Simulation summary

Q: What does r²SCAN give for In4P3Bi (#215) (remark: without LO-TO splitting)?
A: The top optical phonon is 291 cm-1.

Task: estimate the r²SCAN result for Cr2AlB (P63/mmc) (+1.6% uniaxial strain along [11-20]) (remark: without LO-TO splitting).
Answer: top optical phonon 721 cm-1

Q: What does PET-OMAD-S (machine-learned potential) give for the barium magnesium telluride Ba4MgTe5 (#166) (remark: without LO-TO splitting)?
A: The top optical phonon is 201 cm-1.

Q: What does SevenNet-0 (machine-learned potential) give for the Ir-Pd-Zn compound Ir2PdZn3 (#65) (remark: without LO-TO splitting)?
A: The top optical phonon is 204 cm-1.